Calculations on Cs2Fe2HfO3(PO4)2 (space group #146) with HSE06 hybrid DFT yield a magnetization M of 0.00 μ_B/atom.
With r2SCAN meta-GGA, we obtain for V2O5 (space group Cmm2) a magnetization M of 0.00 μ_B/atom.
Calculations on Cr2GeTe3 (space group #162) with r2SCAN+rVV10 (remark: the magnetic order is undecided) yield a magnetization M of 1.31 μ_B/atom.
With r2SCAN meta-GGA, we obtain for Ba3RhAs3 (space group #12) a magnetization M of 0.00 μ_B/atom.
Calculations on PtO(SeO4) (space group P212121) with r2SCAN+rVV10 yield a magnetization M of 0.00 μ_B/atom.
Calculations on Cs3Ba2Mg3I13 (space group P63/m) with r2SCAN meta-GGA yield a magnetization M of 0.00 μ_B/atom.
Calculations on MoCoPd3P5 (space group #3) with r2SCAN+rVV10 yield a magnetization M of 0.00 μ_B/atom.
Calculations on La2V2Ge3 (space group #10) with r2SCAN meta-GGA yield a magnetization M of 0.00 μ_B/atom.
With r2SCAN meta-GGA, we obtain for MnIr (space group #141) a magnetization M of 0.00 μ_B/atom.
Calculations on Sr2YbH2Cl2F2 (space group #64) with r2SCAN meta-GGA yield a magnetization M of 0.00 μ_B/atom.
Calculations on Na2MoTcO6 (space group #225) with r2SCAN+U yield a magnetization M of 0.00 μ_B/atom.
With r2SCAN+rVV10, we obtain for PNO5 (space group P21/m) a magnetization M of 0.00 μ_B/atom.